Q: What does r2SCAN+rVV10 give for monoclinic LiCuCdSiSe2S2 (C2)?
A: The mass per unit volume is 4.22 g/cc, the energy above the lowest-energy combination of other phases is 17 meV per atom and the cohesive energy is 3.72 eV per atom.